Computed values

## (102)-oriented famatinite Cu3SbS4 surface (I-42m, No. 121)
r2SCAN meta-GGA results
surface energy: 0.3 J/m²